Simulation summary

DFT-PBE predicts that CsRbMg$_{2}$Br$_{6}$ (P$\bar{6}$m2, #187) has a calculated density of 3.626 g/cm^3, a mean nearest-neighbour distance of 2.927 Å, a unit-cell parameter a of 7.735 Å, a c lattice constant of 6.597 Å and an average Br-site bond length (2 nearest neighbors) of 2.692 Å.
Measurements on AlP (F-43m) find a static permittivity of 9.8 (zincblende). DFT-PBEsol predicts that zincblende aluminum phosphide (F$\bar{4}$3m, #216) has a static relative permittivity of 11.
DFT (LDA) gives a sheet of TiSSe (on the lattice of SnSSe) (remark: doubtful) an electron affinity χ of 5.6 eV.
DFT-r2SCAN gives GaAlSb2 (Cm) a directionally averaged hole effective mass (harmonic mean) of 0.135 mₑ.
revTPSS gives ordered In$_{0.5}$Al$_{1.5}$O$_{3}$ (R3, #146) (+2% biaxial strain in the (0001) plane) an average volume per atom of 10 Å³ per atom.
DFT-r2SCAN predicts that La$_{2}$TiN$_{2}$S$_{2}$ (P$\bar{6}$m2, #187) has an average volume per atom of 19 Å³ per atom.
Experiment gives unstrained GaN (zincblende, F-43m) a band gap of 3.3 eV (0 K, direct). GW (G0W0 from PBE) predicts that zinc-blende GaN (F-43m) (+3% uniaxial strain along [111], other dimensions held) has a theoretical band gap E$_{g}$ of 2.2 eV.
DFT-PBE predicts that Sc$_{2}$F$_{3}$Cl$_{3}$ (P$\bar{6}$m2, #187) (on the lattice of Lu2F3Cl3) has a theoretical minimum direct band gap of 2.007 eV.
PET-OMat-S (machine-learned potential) predicts that YAg$_{4}$In (F$\bar{4}$3m, #216) has an incompressibility of 78 GPa.
rSCAN gives ordered Ta$_{0.2}$Nb$_{0.8}$C (Amm2, #38) a theoretical band gap E$_{g}$ of 0.0 eV.
EAM (force field) gives Ni$_{5}$Au$_{3}$ (I4/mmm, #139) a VRH shear modulus G of 37.66 GPa, a VRH-averaged elastic modulus E of 103.3 GPa, a C11 of 185.6 GPa, a C12 of 90.84 GPa, a C13 of 125.7 GPa and a C33 of 152.0 GPa.
DFT-PBEsol predicts that Al$_{3}$P$_{2}$As (P3m1, #156) has a softest optical mode frequency at q = 0 (negative if unstable) of 74.97 cm⁻¹ and a mean high-frequency relative permittivity of 8.709.